Calculated properties

When the complex formed by substitutional As and substitutional B (As_Si–B_Si) in elemental silicon (charge 0, C3v symmetry, local vibrational mode: the 2nd highest of 2) is calculated with r2SCAN (remark: less sure, as it changed much in a smaller cell), the harmonic wavenumber is 526 cm⁻¹ and the harmonic LVM frequency for ¹⁰B instead of ¹¹B at the defect B site is 541 cm⁻¹.
We ran PBEsol at r2SCAN's lattice on the complex formed by P replacing Si and a vacancy on the Si sublattice (P_Si–V_Si) in α-quartz silicon(IV) oxide (P3₂21) (charge -3, C1 symmetry, local vibrational mode: the 2nd highest of 2 found about its light atoms, mainly a stretch of O-P, in a phonon gap) (remark: its lab check passed, but had no case like this; further local modes may be missing) and found that its harmonic wavenumber is 939 cm⁻¹.
When the complex formed by a C-on-Si antisite and Sc replacing Si (C_Si–Sc_Si) in 4H-carborundum (4H polytype, charge 0, Cs symmetry, local vibrational mode: the 2nd highest of 4) is calculated with r2SCAN (remark: may lie within the host's longitudinal optical band), the harmonic wavenumber is 979 cm⁻¹.
We ran RPBE at r2SCAN's lattice on interstitial H in β-Si3N4 (P63/m) (charge +1, C3 symmetry, local vibrational mode: the 3rd highest of 3, mostly of atoms other than the defect's H, 2-fold degenerate, in a phonon gap) (remark: its lab check passed, but had no case like this; may lie within the host's longitudinal optical band) and found that its harmonic wavenumber is 767 cm⁻¹.
We ran PBEsol on the band of the O-H stretch of hydrogen-bonded OH bonded to three Al (5 modes per cell) on hydroxylated α-Al₂O₃(11̄02) surface with 4.1 terminal and 4.1 bridging OH groups per nm² (cell area 1.2 nm²) (remark: such values missed their lab check in r2SCAN+rVV10) and found that its harmonic vibrational frequency (intensity-weighted average) is 2370 cm⁻¹.
When Nb on Hf's site next to interstitial N in monoclinic HfO2 (P21/c) (charge +4, C1 symmetry, local vibrational mode: the 2nd highest of 2) is calculated with RPBE at r2SCAN's lattice (remark: its lab check passed, but had no case like this; may lie within the host's longitudinal optical band), the harmonic wavenumber is 838 cm⁻¹.